PdPtSi (I-4m2, #119) | linear response in PBEsol | λ: 0.23
B2 YbTl | linear response in PBEsol | λ: 0.22
Ti3Rh2In3 (P-62m) | linear response in PBEsol | λ: 0.31
Ra3Au2 (P4/mbm, #127) | linear response in PBEsol | λ: 0.20
YAlGe (P63/mmc) | linear response in r2SCAN | λ: 0.28
RhCd2 (P4/mmm, #123) | linear response in PBEsol | λ: 0.15
Th2TlSb (R-3m, #166) | linear response in PBEsol | λ: 0.12
RuRh2H8 (P4/mmm) | linear response in r2SCAN | λ: 0.11